First-principles data

When the reaction Si-Si + HBr → Si-Br + H-Si of one molecule with one Si-Si bond in a-Si:H with C_H = 10 at.% (simulation cell: H<sub>12</sub>Si<sub>108</sub>) (at one 2.29 Å bond picked as typical, with the attacked Si bonded to 1 H and 3 Si, and the leaving Si to 4 Si at angles of 103°, 113° and 123° to the bond, in the product) is calculated with r2SCAN+rVV10 (remark: a learned potential made the glass; other bonds change too; the attacked bond doesn't fully break), the r(Si_attacked···Si_leaving) is 2.29 angstrom, the r(Si_attacked–Br_molecule) is 2.57 angstrom, the r(Br_mol···H_transferred) is 3.11 angstrom and the d(Si_leaving–H_transferred) is 1.65 angstrom.